Simulation summary

* CsAuTe (Pmma, No. 51): r²SCAN+rVV10 shifted to the HSE06 gap calculated offset of the absorption onset above the band gap 0.51 eV, photon energy at which the direct absorption coefficient reaches 10 μm⁻¹ 2.67 eV, linear absorption coefficient (direct transitions, 589 nm) 0.076 per μm, limiting efficiency of a 0.5-micrometre-thick solar cell based on the direct absorption spectrum 13.1 %
* Tl<sub>3</sub>Nd<sub>2</sub>AcTe<sub>6</sub> (C2/m, No. 12): r²SCAN+rVV10 shifted to the HSE06 gap (remark: 4f levels left out) calculated offset of the absorption onset above the band gap 1.11 eV, photon energy at which the direct absorption coefficient reaches 10 μm⁻¹ 2.86 eV, linear absorption coefficient (direct transitions, 589 nm) 0.011 per μm, limiting efficiency of a 0.5-micrometre-thick solar cell based on the direct absorption spectrum 7.2 %
* Eu2AlH7 (C2/c): r²SCAN shifted to the HSE06 gap calculated offset of the absorption onset above the band gap 0.07 eV, photon energy at which the direct absorption coefficient reaches 10 μm⁻¹ 2.24 eV, linear absorption coefficient (direct transitions, 589 nm) 2.9 per μm, limiting efficiency of a 0.5-micrometre-thick solar cell based on the direct absorption spectrum 20.1 %
* Sm3RuO7 (Amm2): r²SCAN shifted to the HSE06 gap (remark: 4f levels left out) calculated offset of the absorption onset above the band gap 0.12 eV, photon energy at which the direct absorption coefficient reaches 10 μm⁻¹ 3.06 eV, linear absorption coefficient (direct transitions, 589 nm) 0.00 per μm, limiting efficiency of a 0.5-micrometre-thick solar cell based on the direct absorption spectrum 9.3 %
* Ba<sub>2</sub>ScNbS<sub>6</sub> (R-3m, No. 166): r²SCAN shifted to the HSE06 gap calculated offset of the absorption onset above the band gap 0.51 eV, photon energy at which the direct absorption coefficient reaches 10 μm⁻¹ 1.61 eV, linear absorption coefficient (direct transitions, 589 nm) 40 per μm, limiting efficiency of a 0.5-micrometre-thick solar cell based on the direct absorption spectrum 14.6 %
* Sr<sub>2</sub>CdBiAs (Cmc2<sub>1</sub>, No. 36): r²SCAN+rVV10 shifted to the HSE06 gap calculated offset of the absorption onset above the band gap 0.26 eV, photon energy at which the direct absorption coefficient reaches 10 μm⁻¹ 1.98 eV, linear absorption coefficient (direct transitions, 589 nm) 13 per μm, limiting efficiency of a 0.5-micrometre-thick solar cell based on the direct absorption spectrum 21.0 %
* Mg2TeSe (R-3m): r²SCAN shifted to the HSE06 gap calculated offset of the absorption onset above the band gap 1.15 eV, photon energy at which the direct absorption coefficient reaches 10 μm⁻¹ 3.71 eV, linear absorption coefficient (direct transitions, 589 nm) 0.094 per μm, limiting efficiency of a 0.5-micrometre-thick solar cell based on the direct absorption spectrum 6.9 %
* CaAg2HgBr6 (R3): r²SCAN+rVV10 shifted to the HSE06 gap calculated offset of the absorption onset above the band gap 0.46 eV, photon energy at which the direct absorption coefficient reaches 10 μm⁻¹ 3.37 eV, linear absorption coefficient (direct transitions, 589 nm) 0.00 per μm, limiting efficiency of a 0.5-micrometre-thick solar cell based on the direct absorption spectrum 11.1 %